{"formula": "C6H12CuN6O10", "sg": "P-1", "xc": "r2SCAN+U+rVV10", "E_form [eV/atom]": -0.54}
{"formula": "HgLiO8Pu2", "sg": "Cmmm", "xc": "r²SCAN", "E_form [eV/atom]": -2.09}
{"formula": "CaCuO2", "sg": "Cmmm", "xc": "r2SCAN+U", "E_form [eV/atom]": -1.98}
{"formula": "Cu4F12Hg", "sg": "Immm", "xc": "r²SCAN", "E_form [eV/atom]": -1.71}
{"formula": "CoZn15", "sg": "P-6m2", "xc": "r²SCAN", "E_form [eV/atom]": -0.01}
{"formula": "CaLaMgSn", "sg": "F-43m", "xc": "r²SCAN", "E_form [eV/atom]": -0.47}
{"formula": "LaRh2SiZn", "sg": "P4/nmm", "xc": "r²SCAN", "E_form [eV/atom]": -0.95}
{"formula": "MgPtZr", "sg": "Pnma", "xc": "r²SCAN", "E_form [eV/atom]": -0.83}
{"formula": "GeNb2Ni3", "sg": "P6_3/mmc", "xc": "r²SCAN", "E_form [eV/atom]": -0.38}
{"formula": "AsBaIn", "sg": "P3m1", "xc": "r2SCAN+rVV10", "E_form [eV/atom]": -0.90}
{"formula": "F5La3O2", "sg": "Pnma", "xc": "r²SCAN", "E_form [eV/atom]": -4.28}
{"formula": "Al3Y4Zn", "sg": "P4/mmm", "xc": "r²SCAN", "E_form [eV/atom]": -0.43}
{"formula": "Ba2O4SrY", "sg": "P2/m", "xc": "r²SCAN", "E_form [eV/atom]": -2.93}
{"formula": "AlN4Zr6", "sg": "Cmcm", "xc": "r²SCAN", "E_form [eV/atom]": -1.51}
{"formula": "CrMnNi6", "sg": "P4/mmm", "xc": "r²SCAN", "E_form [eV/atom]": -0.08}
{"formula": "Ba4Se2IBr", "sg": "P2/m", "xc": "r2SCAN+rVV10", "E_form [eV/atom]": -2.08}